HSE run on monoclinic HAlSO5 (space group C2/c), neutral V(Al), 32-atom cell, from the pure elements (remark: doubtful: it includes the strain energy of another functional's geometry) finished: defect formation enthalpy ΔH_f = 14.66 eV
r²SCAN run on tetragonal intermetallic IrPd3 (space group I4/mmm), neutral O(i), 32-atom cell, Ir-rich finished: defect formation enthalpy ΔH_f = 1.10 eV
r2SCAN+D3(BJ)-ATM run on trigonal In4Ga2Se5S (space group P3m1), neutral Ga(In) (site 1 of 4), 36-atom cell, from the pure elements (remark: doubtful: it includes the strain energy of another functional's geometry) finished: defect formation enthalpy ΔH_f = -0.04 eV
DFT-LDA run on monoclinic Cd2Hg2S3Te (space group Pm), neutral Te(S) (site 2 of 3), 32-atom cell, from the pure elements finished: defect formation enthalpy ΔH_f = 0.71 eV
DFT-LDA run on tetragonal ZrTiCu2Si4 (zirconium titanium copper silicide) (space group P4mm), neutral V(Zr), 32-atom cell, from the pure elements (remark: doubtful: it includes the strain energy of another functional's geometry) finished: defect formation enthalpy ΔH_f = 4.89 eV
r2SCAN+SOC run on LaRu2GeP (space group I4mm), neutral Ru vacancy, 25-atom cell, from the pure elements finished: defect formation enthalpy ΔH_f = 1.70 eV
r2SCAN+SOC run on monoclinic Ta2Nb4C3 (tantalum niobium carbide) (space group Cm), neutral V(Nb) (site 1 of 4), 27-atom cell, from the pure elements (remark: doubtful: it includes the strain energy of another functional's geometry) finished: defect formation enthalpy ΔH_f = 4.95 eV
r2SCAN+SOC run on trigonal HgZn2SSe2 (space group P3m1), neutral S(Se) (next to 3 Hg and 1 Zn), 24-atom cell, from the pure elements finished: defect formation enthalpy ΔH_f = -0.19 eV
r²SCAN run on Ba5GaSi2 (space group I4/mcm), neutral Si interstitial, 32-atom cell, from the pure elements finished: defect formation enthalpy ΔH_f = 0.18 eV
GGA-PBEsol run on monoclinic ordered In0.75Al0.25Sb (space group C2), neutral V(Al), 48-atom cell, from the pure elements (remark: doubtful) finished: defect formation enthalpy ΔH_f = 2.03 eV
SCAN+rVV10 run on hexagonal Ti2W3N5 (titanium tungsten nitride) (space group P-6m2), neutral V(N) (site 3 of 3), 40-atom cell, from the pure elements (remark: doubtful: it includes the strain energy of another functional's geometry) finished: defect formation enthalpy ΔH_f = 1.26 eV
PET-OMat-S (machine-learned potential) run on Ca5In2 (space group C2/c), neutral In vacancy, 28-atom cell, In-rich finished: defect formation enthalpy ΔH_f = 2.02 eV